Simulation summary

Calculations on Fe2 Ga1 P1 in P21, no. 4 (+4.5% biaxial strain in the (001) plane, other dimensions held) with DFT (PBEsol) yield an avg. NN distance rNN of 2.267 angstrom, a distance from gallium to the closest atom in its first coordination shell of 2.424 angstrom and a maximum first-shell Ga–neighbour separation r_max of 2.937 angstrom.

Calculations on ordered Mg0.2Zn0.8S in R3m, no. 160 (+3% biaxial strain in the (0001) plane, other dimensions held) with DFT-LDA yield an avg. NN distance rNN of 2.338 angstrom, a distance from sulfur to the closest atom in its first coordination shell of 2.323 angstrom and a maximum first-shell S–neighbour separation r_max of 2.463 angstrom.